Q: What does r2SCAN+rVV10 give for S-doped wurtzite ZnO (2.08% anion substitution) (Zn48O47S periodic cell, no epitaxial constraint, relaxed lattice)?
A: The unit-cell volume per cation site is 23.66 Å³, the axial ratio c/a is 1.612 and the average internal structural parameter u is 0.3793.

Q: What does r2SCAN+rVV10 give for polar orthorhombic (Pca21) Hf0.75Zr0.25O2 with Sc on 6.25% of the cation sites and compensating vacancies on 1.56% of the O sites (stress-free, one quasi-random Hf23Zr7Sc2O63 cell)?
A: The unit-cell volume per cation site is 33.31 Å³ and the d_polar, anion average, referenced to fluorite sites is 0.273 Å.

Task: estimate the r2SCAN+rVV10 result for gallium-doped wurtzite Al0.75Sc0.25N (33.3% of cation sites) (σ = 0, Al20Ga16Sc12N48 SQS (one configuration), homogeneous P reversal, wurtzite → h-BN-like → inverted wurtzite).
Answer: transition-state volume per cation 22.01 Å³, c/a ratio in the transition-state geometry 1.288 and computed band-gap energy (at the transition state) 2.41 eV

Q: What does r2SCAN+rVV10 give for Al-doped antipolar orthorhombic Pbca HfO2 with 6.25% Al on the cation sites and 1.56% charge-compensating O vacancies on the O sites (ε_xx = ε_yy = 0% referred to the polar phase's (111) plane, this phase's own lowest-energy orientation, one SQS realization, Hf30Al2O63)?
A: The unit-cell volume per cation site is 32.51 Å³ and the mean in-plane stress (tensile positive) is 0.6 GPa.

Task: estimate the r2SCAN+rVV10 result for calcium- and silicon-codoped wurtzite GaN, with 25% and 25% of cation sites occupied, respectively (σ = 0, single SQS configuration, Ga24Ca12Si12N48).
Answer: unit-cell volume per cation site 24.08 Å³, axial ratio c/a 1.578 and average internal structural parameter u 0.3848

Task: estimate the r2SCAN+rVV10 result for wurtzite Zn0.67Mg0.33O:Na (4.17% of cation sites) with compensating O vacancies (2.08% of O sites) (σ = 0, Zn30Mg16Na2O47 SQS (one configuration), homogeneous P reversal, wurtzite → h-BN-like → inverted wurtzite).
Answer: transition-state volume per cation 22.90 Å³, c/a ratio in the transition-state geometry 1.356 and computed band-gap energy (at the transition state) 1.89 eV

Task: estimate the r2SCAN+rVV10 result for ZrO2:Ca (Pca2₁, 3.12% cation-site substitution, 1.56% of O sites vacant for charge balance) ((001) thin film under 0% biaxial strain, one quasirandom Zr31CaO63 supercell).
Answer: unit-cell volume per cation site 34.07 Å³, d_polar, anion average, referenced to fluorite sites 0.275 Å and mean in-plane stress (tensile positive) 0.0 GPa

Q: What does r2SCAN+rVV10 give for wurtzite AlN:Y with 8.33% cation substitution and Y columns running along the c axis (zero stress, Al44Y4N48 supercell, homogeneous polarization switching via the layered hexagonal phase)?
A: The transition-state volume per cation is 20.71 Å³, the c/a ratio in the transition-state geometry is 1.296 and the computed band-gap energy (at the transition state) is 3.20 eV.

Task: estimate the r2SCAN+rVV10 result for polar orthorhombic (Pca21) Hf0.5Zr0.5O2 with Ce on 6.25% of the cation sites ((001) film at 0% biaxial strain, one quasi-random Hf15Zr15Ce2O64 cell, uniform polarization reversal with oxygen crossing the cation planes, through Pbcm).
Answer: transition-state volume per cation 33.18 Å³ and computed band-gap energy (at the transition state) 2.39 eV

Q: What does r2SCAN+rVV10 give for polar o-ZrO2 with 25% of the cations replaced by Ce (zero stress, single Zr24Ce8O64 SQS, lowest-energy unconstrained switching path found, 32 f.u. reversed) (remark: the polar phase is strongly distorted)?
A: The transition-state volume per cation is 35.69 Å³ and the computed band-gap energy (at the transition state) is 2.33 eV.

Q: What does r2SCAN+rVV10 give for wurtzite AlN with Ca on 4.17% of the cation sites and O on 4.17% of the anion sites (zero stress, single Al46Ca2N46O2 SQS, lowest-energy unconstrained switching path found, 48 f.u. reversed)?
A: The transition-state volume per cation is 21.59 Å³, the c/a ratio in the transition-state geometry is 1.617 and the computed band-gap energy (at the transition state) is 3.96 eV.

Task: estimate the r2SCAN+rVV10 result for polar orthorhombic (space group No. 29) Hf0.5Zr0.5O2 co-substituted with Al (6.25% of cation sites) and Y (6.25% of cation sites) plus compensating O-site vacancies (3.12% of O sites) (σ = 0, Hf14Zr14Al2Y2O62 SQS (one configuration), homogeneous P reversal through Pbcm, O anions traversing the metal planes).
Answer: transition-state volume per cation 32.66 Å³ and computed band-gap energy (at the transition state) 3.55 eV